{"formula": "orthorhombic ordered BaGa1.5Al0.5", "sg": "Fmmm, no. 69", "case": "neutral V_Ba defect (next to 2 Al and 10 Ga), 24 atoms per supercell", "xc": "DFT (PBEsol)", "electronic DOS in a window of about ±0.4 eV centered on the Fermi energy [states/eV per atom]": 0.715}
{"formula": "trigonal MnKSbI6(11-20) surface", "sg": "P312, no. 149", "case": "3.8 Å thick layer", "xc": "HSE06 hybrid DFT", "remark": "doubtful: a label or description may not fit the structure that was computed", "VBM depth below vacuum [eV]": 6.8}
{"formula": "monoclinic Zn2Si3O8", "sg": "C2/m, no. 12", "case": "Ga_Zn defect, on 1 of 6 sublattice sites", "xc": "r2SCAN meta-GGA", "substitution energy E_sub [eV]": 1.8}
{"formula": "hexagonal TiSc2B6", "sg": "P6/mmm, no. 191", "xc": "r2SCAN meta-GGA", "ΔE_f [eV per atom]": -1.0}
{"formula": "rhombohedral Zr3NO(0001) surface", "sg": "R-3, no. 148", "case": "15.6 Å thick layer", "xc": "r2SCAN meta-GGA", "electronic DOS in a window of about ±0.2 eV centered on the Fermi energy [states/eV per atom]": 0.515}
{"formula": "monoclinic HgCsBrCl2", "sg": "P2_1/m, no. 11", "xc": "r2SCAN meta-GGA", "hole effective mass m_h* harmonically averaged over directions [mₑ]": 1.262}
{"formula": "tetragonal CuPt2Ti(110) surface", "sg": "P4/mmm, no. 123", "case": "4.6 Å thick layer", "xc": "DFT (PBEsol)", "electronic DOS in a window of about ±0.2 eV centered on the Fermi energy [states/eV per atom]": 0.412}
{"formula": "orthorhombic Ni2La3Si3(010) surface", "sg": "Cmcm, no. 63", "case": "10.9 Å thick layer", "xc": "HSE06 hybrid DFT", "theoretical band gap E_g [eV]": 0.0}